DFT results

Pd-Pt-Zn-In compound PdPtZnIn [F-43m]; DFT-r2SCAN; N(E$_F$) 0.35 per eV per atom
Sr-La-Pt compound SrLa$_4$Pt$_4$ [I4/m]; DFT-r2SCAN; N(E$_F$) 0.65 per eV per atom
Ag$_6$HfF$_{12}$ (silver hafnium fluoride) [R-3]; DFT-r2SCAN; N(E$_F$) 0.46 per eV per atom
FeTc$_2$O$_8$ (iron technetium oxide) [C2/m]; r2SCAN+rVV10; N(E$_F$) 0.22 per eV per atom
Sm-Rh compound SmRh$_3$ [P6$_3$/mmc]; DFT-r2SCAN; N(E$_F$) 0.82 per eV per atom
Nb-V-W compound NbV$_{14}$W [Cmmm]; DFT-r2SCAN; N(E$_F$) 1.14 per eV per atom
Ta-W-Cr compound Ta$_2$WCr [Fm-3m]; DFT-r2SCAN; N(E$_F$) 0.88 per eV per atom
Y-Co-Pd compound Y$_4$CoPd$_3$ [P4/mmm]; DFT-r2SCAN; N(E$_F$) 0.56 per eV per atom
Gd4Cu2O [I4/mmm]; DFT-r2SCAN; N(E$_F$) 0.85 per eV per atom
Nb$_2$CuP (niobium copper phosphide) [P2$_1$/m]; DFT-r2SCAN; N(E$_F$) 0.31 per eV per atom
AgBiNiTe$_3$ (silver bismuth nickel telluride) [Pnma]; r2SCAN+rVV10; N(E$_F$) 0.22 per eV per atom
V-Ru-Ir compound V$_6$Ru$_5$Ir [P2/m]; DFT-r2SCAN; N(E$_F$) 0.45 per eV per atom
LaAu$_5$Si$_2$ (lanthanum gold silicide) [Immm]; DFT-r2SCAN; N(E$_F$) 0.31 per eV per atom
Y-Zr-Pd compound YZrPd$_2$ [Amm2]; DFT-r2SCAN; N(E$_F$) 0.65 per eV per atom
Cu$_2$TiS$_4$ (copper titanium sulfide) [Imma]; DFT-r2SCAN; N(E$_F$) 0.18 per eV per atom
AuPt2Te3 [#164]; DFT-r2SCAN; N(E$_F$) 0.36 per eV per atom
Y-Sc-Ni compound YScNi$_4$ [F-43m]; DFT-r2SCAN; N(E$_F$) 0.50 per eV per atom
NaTlUS3 [P21/m]; r2SCAN+rVV10; N(E$_F$) 0.33 per eV per atom
Ba-Cd-Al compound Ba$_2$CdAl$_7$ [P-4m2]; DFT-r2SCAN; N(E$_F$) 0.25 per eV per atom
Zr$_3$NiAs$_2$ (zirconium nickel arsenide) [Pnma]; DFT-r2SCAN; N(E$_F$) 0.53 per eV per atom
Y$_2$In$_3$Si$_2$ (yttrium indium silicide) [C2/m]; DFT-r2SCAN; N(E$_F$) 0.27 per eV per atom
V-Mn-Al compound V$_3$Mn$_4$Al [Pmmm]; DFT-r2SCAN; N(E$_F$) 0.35 per eV per atom
Ba4Mg3Ga2 [C2/m]; DFT-r2SCAN; N(E$_F$) 0.65 per eV per atom
Ta$_3$Ag$_2$TeS$_6$ [Amm2]; DFT-r2SCAN; N(E$_F$) 0.28 per eV per atom
Sc$_8$GeAs$_3$Se$_4$ [R-3m]; DFT-r2SCAN; N(E$_F$) 0.37 per eV per atom
V-Rh-Cu compound V$_4$Rh$_5$Cu [P4/mmm]; DFT-r2SCAN; N(E$_F$) 0.84 per eV per atom
Ca-Pd-Zn-Al compound Ca$_2$Pd$_3$ZnAl$_4$ [P-4m2]; DFT-r2SCAN; N(E$_F$) 0.48 per eV per atom
Ni-Al-Sn compound Ni$_{12}$Al$_3$Sn [P4/mmm]; DFT-r2SCAN; N(E$_F$) 0.56 per eV per atom
Cu2InTe3 [Imm2]; r2SCAN+rVV10; N(E$_F$) 0.42 per eV per atom
W-Mo compound W$_7$Mo [R-3m]; DFT-r2SCAN; N(E$_F$) 0.37 per eV per atom
Mn-Ni-Rh compound MnNiRh$_2$ [I-4m2]; DFT-r2SCAN; N(E$_F$) 0.96 per eV per atom
Ca-Ni-Pt-Sn compound Ca$_2$NiPtSn$_4$ [Amm2]; DFT-r2SCAN; N(E$_F$) 0.32 per eV per atom